Simulation summary

With HSE06 on r²SCAN geometries, we obtain for an O atom (neighbours Ga at 1.80 Å (which has 4 O), Zn at 1.91 Å (4 O), Zn at 2.01 Å (4 O), Zn at 2.33 Å (4 O); 2.69 Å from the defect) at interstitial H (charge -1; as H on metal; nearest metals Zn at 1.7 Å, Zn at 1.9 Å, Zn at 2.1 Å, Ga at 2.7 Å and Zn at 2.7 Å) in amorphous InGaZnO4 of low density (5.53 g/cm³) (remark: such values missed their lab check; a learned potential made the glass; usually not the lowest form at this charge; the sign means little, as η is near 1) a ¹⁷O quadrupole coupling C_Q (eQV_zz/h) of -3.82 MHz and a quadrupolar asymmetry parameter ηQ of 0.98.